DFT results

Li2CdTiO4 (No. 82) / r²SCAN+D3(BJ) / electron effective mass 0.65 m_0
ordered MgZn0.5Cd0.5SnO4 (No. 44) / GGA-PBEsol / electron effective mass 0.24 m_0
AlWN3 (No. 40) / TASK / electron effective mass 0.92 m_0
VN2F4 (No. 2) / LDA (remark: doubtful) / electron effective mass 5.23 m_0
lithium aluminum telluride (LiAlTe2) (No. 140) / LDA / electron effective mass 0.28 m_0
ordered Mg0.2Zn0.8Se0.8Te0.2 (No. 44) / TM / electron effective mass 0.13 m_0
half-Heusler NbFeBi (F-43m) / LDA / electron effective mass 0.32 m_0
NaAgCdGeSe4 (I-4) / GGA-PBEsol / electron effective mass 0.11 m_0